With CCSD(T)//PBE0-D3(BJ), we obtain for the gas-phase reaction Ta(CH3O)5 → TaO(CH3O)4 + CH3 (remark: not checked against measurements) an enthalpy of reaction at 298 K of 367.1 kJ mol⁻¹.
With PBE0-D3(BJ)//ωB97X-D3(BJ), we obtain for Cl + SiH4 → HCl + SiH3 (abstraction, gas phase) a ΔH_rxn at 298 K of -56.7 kJ mol⁻¹.